Computed values

formula, space group, case, functional, remark, result
amorphous In-Ga-Zn oxide (In:Ga:Zn = 2:1:3), -, "O atom (neighbours Ga at 1.92 Å (which has 4 O), In at 2.19 Å (6 O), In at 2.21 Å (5 O), In at 2.43 Å (6 O); 2.69 Å from the defect) at an O vacancy (charge +2; the missing O was bonded to 3 In and 1 Zn; nearest metals In at 2.2 Å, Zn at 2.4 Å, In at 2.4 Å, In at 2.5 Å and Zn at 2.8 Å)", r2SCAN meta-GGA, "not checked against measurements; a learned potential made the glass; without the cell's charged background, about 0.2 eV higher per unit of positive charge; with the core hole its sign may differ", initial-state O 1s binding-energy shift (relative to its element's mean in the defect-free film) 0.83 eV; initial-state O 1s binding-energy shift (relative to the same atom without the defect) 0.78 eV
"hydroxylated monoclinic HfO2(-111), with 2.3 terminal OH and 2.3 bridging OH per nm²", -, "gain peak (mostly the antisymmetric C-H stretch of CH3 bonded to C; the higher in wavenumber of 2 such) in the infrared difference spectrum (after less before, reacting groups only, field normal to the surface, 20 cm-1 line width) of the step O-H* + AlEt3 → O-AlEt2* + C2H6, 1.3 nm² cell", r2SCAN+rVV10, not checked against measurements; the product may have lower forms, "infrared intensity gained (per cell, as that of one line of the same height) 4.4 km/mol"
a-In–Ga–Zn–O with cation ratio In:Ga:Zn = 1:2:1, -, "O atom (neighbours Ga at 1.92 Å (which has 4 O), In at 2.23 Å (4 O), In at 2.23 Å (6 O); 3.18 Å from the defect) at an O vacancy with one H 3.8 Å away (charge 0; as H on metal; the missing O was bonded to 1 In and 2 Ga; the metals nearest to the vacant site are In at 1.5 Å, Ga at 1.8 Å, Zn at 2.3 Å, Ga at 2.8 Å and Zn at 3.7 Å)", r2SCAN meta-GGA, a learned potential made the glass; this form is never the stable one in HSE06, net s spin on the atom (in its PAW sphere) 0.004 electrons; net p spin on the atom (in its PAW sphere) 0.086 electrons
cubic Y2O3, -, "substitutional Al impurity at the Y site (Al(Y)), Y site type: 6 × O at mean 2.28 Å, spin polarization 0 μB at q = 0 and 1 μB at q = -1", DD-r2SCAN, "from an extrapolated curve; such barriers missed their lab check, and real ones can be far lower", classical capture barrier from the configuration-coordinate curves (electron capture at charge 0) 0.04 eV; Marcus capture barrier (electron capture at charge 0) 0.05 eV
the gas-phase ion-pair formation e⁻ + CrCp(OH) → CrCp⁺ + OH⁻ + e⁻, -, -, r2SCAN-D4//ωB97X-D3(BJ), not checked against measurements, thermochemical threshold energy at 0 K 9.16 eV
surface decomposition of CH3CCH* to CH3CC* + H* on the Al termination of NiAl(100), -, -, rev-vdW-DF2, not checked against measurements, reaction energy (each species adsorbed separately) 0.40 eV
Si2H6 adsorbed on Mo(110) precovered with 5.3 I per nm², -, 1.12 nm² cell, rev-vdW-DF2, "an adsorbed state may be short-lived; only a state on top of the layer, and a chemisorbed one may have been missed; it may split as it lands", longest Si-H bond length within the adsorbate 1.50 Å; Si-Si bond length within the adsorbate 2.35 Å
amorphous HfO2 on amorphous SiO2, -, O atom (bonded to 4 Hf at 2.06 to 2.65 Å; 2.5 Å from the defect's centre; 5.2 Å into the amorphous HfO2 from the interface) at interstitial H (charge +1; 4.0 Å into the amorphous HfO2 from the interface) in a stack, r2SCAN ΔSCF on HSE06 geometries, atoms' shifts narrowly missed their lab check; one small model of the interface; includes a wider rearrangement of the stack, core-level O 1s binding-energy shift (relative to the same atom without the defect) -0.08 eV
α-cristobalite SiO2(101) surface with 4.9 single silanol groups per nm², -, "band of the bend of OH bonded to Hf (2 modes per cell) at the reacting site before the step Hf-O-H* + Ti(OMe)4 → Hf-O-Ti(OMe)3* + MeOH (earlier: HfCl4 binds at O-H and loses Cl as HCl, then H2O replaces the grafted group's Cl with OH, releasing HCl (three times)), simulation cell of 1.6 nm²", r2SCAN+rVV10, "less sure, as it couples to atoms that were held", share of the named motion in the band 58 %
AlH2(N(CH3)2) adsorbed on Al/Cu-terminated θ-CuAl2(101), -, -, rev-vdW-DF2, this method missed its lab check on binding energies, harmonic free energy of adsorption at 10 Pa (200 °C) -0.62 eV; harmonic free energy of adsorption at 10 Pa (300 °C) -0.34 eV; harmonic free energy of adsorption at 10 Pa (400 °C) -0.07 eV
polar Pca2₁ Hf0.5Zr0.5O2 with cation-site Sc and anion-site F fractions of 3.12% and 1.56% respectively, -, "zero stress, single Zr16Hf15ScO63F SQS, homogeneous polarization switching via the tetragonal phase", r2SCAN meta-GGA, not checked against measurements, "switching barrier 62.8 meV per formula unit; energy of the reversed state relative to the start, with the dopants left in place 4.8 meV per formula unit; spontaneous polarization (half the charge switched along c) 50.7 μC/cm²"
Mo3Si, Pm-3n, "substitutional La impurity at the Si site (La(Si)), chemical potentials bounded by the elemental phases or spontaneous vacancy formation, competing compounds not considered", PBEsol on r2SCAN geometries, not checked against measurements, "solution energy (Mo-rich, La from bulk La) 4.85 eV; solution energy (Si-rich, La from bulk La) 6.33 eV"